Simulation summary

At the r2SCAN meta-GGA level, CaBe2P2 in P-3m1, No. 164 shows a bandgap pressure coefficient αP of -19.0 meV/GPa, a calculated hydrostatic deformation potential of the gap (dE_g/dlnV) of 1.62 eV, a calculated change in the smallest direct energy gap per unit volumetric strain of 1.55 eV and a hydrostatic bulk modulus of 85.3 GPa. According to r²SCAN+rVV10, CsPrS2 in P6_3/mmc, No. 194 (remark: 4f levels left out) has a bandgap pressure coefficient αP of -34.8 meV/GPa, a calculated hydrostatic deformation potential of the gap (dE_g/dlnV) of 1.50 eV, a calculated change in the smallest direct energy gap per unit volumetric strain of 2.19 eV and a hydrostatic bulk modulus of 43.0 GPa. At the r²SCAN+rVV10 level, C2H7N7 in Pnma, No. 62 shows a bandgap pressure coefficient αP of -286 meV/GPa, a calculated hydrostatic deformation potential of the gap (dE_g/dlnV) of 3.44 eV, a calculated change in the smallest direct energy gap per unit volumetric strain of 3.44 eV and a hydrostatic bulk modulus of 12.0 GPa. At the r²SCAN+U level, Fe(SeO3)2 in P2_1/c, No. 14 shows a bandgap pressure coefficient αP of 1.0 meV/GPa, a calculated hydrostatic deformation potential of the gap (dE_g/dlnV) of -0.02 eV, a calculated change in the smallest direct energy gap per unit volumetric strain of 0.20 eV, a log-log slope of magnetic moment versus volume of 0.09 and a hydrostatic bulk modulus of 24.2 GPa. According to r²SCAN+U, NiCoMnF6 in P4_2nm, No. 102 has a bandgap pressure coefficient αP of -35.3 meV/GPa, a calculated hydrostatic deformation potential of the gap (dE_g/dlnV) of 3.91 eV, a calculated change in the smallest direct energy gap per unit volumetric strain of 3.89 eV, a log-log slope of magnetic moment versus volume of 0.06 and a hydrostatic bulk modulus of 111 GPa. At the r2SCAN meta-GGA level, Ba2B2O5 in P21/c shows a bandgap pressure coefficient αP of 80.2 meV/GPa, a calculated hydrostatic deformation potential of the gap (dE_g/dlnV) of -4.90 eV, a calculated change in the smallest direct energy gap per unit volumetric strain of -4.91 eV and a hydrostatic bulk modulus of 61.1 GPa. At the r2SCAN meta-GGA level, PbYIO6 in P-31c, No. 163 shows a bandgap pressure coefficient αP of -20.5 meV/GPa, a calculated hydrostatic deformation potential of the gap (dE_g/dlnV) of 1.51 eV, a calculated change in the smallest direct energy gap per unit volumetric strain of 1.51 eV and a hydrostatic bulk modulus of 73.4 GPa. According to r²SCAN+rVV10, C4H4CuIN2S in P-1, No. 2 has a bandgap pressure coefficient αP of -3.4 meV/GPa, a calculated hydrostatic deformation potential of the gap (dE_g/dlnV) of 0.05 eV, a calculated change in the smallest direct energy gap per unit volumetric strain of -0.03 eV and a hydrostatic bulk modulus of 15.5 GPa. At the r²SCAN+U level, AgCo(SeO4)2 in C2/m shows a bandgap pressure coefficient αP of 20.7 meV/GPa, a calculated hydrostatic deformation potential of the gap (dE_g/dlnV) of -1.08 eV, a log-log slope of magnetic moment versus volume of 0.00 and a hydrostatic bulk modulus of 52.3 GPa. According to r²SCAN+U, Zn2MnO3 in Cc, No. 9 has a bandgap pressure coefficient αP of 2.3 meV/GPa, a calculated hydrostatic deformation potential of the gap (dE_g/dlnV) of -0.32 eV, a calculated change in the smallest direct energy gap per unit volumetric strain of -0.32 eV, a log-log slope of magnetic moment versus volume of 0.09 and a hydrostatic bulk modulus of 139 GPa. At the r2SCAN meta-GGA level, Cu(SeO2)2(AsF6)2 in C2 shows a bandgap pressure coefficient αP of -56.9 meV/GPa, a calculated hydrostatic deformation potential of the gap (dE_g/dlnV) of 1.01 eV, a calculated change in the smallest direct energy gap per unit volumetric strain of 1.01 eV, a log-log slope of magnetic moment versus volume of 0.02 and a hydrostatic bulk modulus of 17.8 GPa. According to r²SCAN+rVV10, ScPSe2S2 in P-1 has a bandgap pressure coefficient αP of -89.0 meV/GPa, a calculated hydrostatic deformation potential of the gap (dE_g/dlnV) of 1.93 eV, a calculated change in the smallest direct energy gap per unit volumetric strain of 2.26 eV and a hydrostatic bulk modulus of 21.7 GPa. At the r²SCAN+U level, TiF3 in C2/c shows a bandgap pressure coefficient αP of 88.5 meV/GPa, a calculated hydrostatic deformation potential of the gap (dE_g/dlnV) of -0.96 eV, a calculated change in the smallest direct energy gap per unit volumetric strain of -2.06 eV, a log-log slope of magnetic moment versus volume of 0.06 and a hydrostatic bulk modulus of 10.8 GPa. At the r²SCAN+rVV10 level, CaSn2F6 in P-1, No. 2 shows a bandgap pressure coefficient αP of -124 meV/GPa, a calculated hydrostatic deformation potential of the gap (dE_g/dlnV) of 3.40 eV, a calculated change in the smallest direct energy gap per unit volumetric strain of 3.70 eV and a hydrostatic bulk modulus of 27.5 GPa. According to r2SCAN meta-GGA, KInS2 in R-3m has a bandgap pressure coefficient αP of 103 meV/GPa, a calculated hydrostatic deformation potential of the gap (dE_g/dlnV) of -5.16 eV, a calculated change in the smallest direct energy gap per unit volumetric strain of -5.28 eV and a hydrostatic bulk modulus of 50.1 GPa. According to r2SCAN meta-GGA, CaCuCrSe3 in P2_1/m, No. 11 has a bandgap pressure coefficient αP of 47.5 meV/GPa, a calculated hydrostatic deformation potential of the gap (dE_g/dlnV) of -2.71 eV, a calculated change in the smallest direct energy gap per unit volumetric strain of 0.21 eV, a log-log slope of magnetic moment versus volume of 0.38 and a hydrostatic bulk modulus of 57.0 GPa.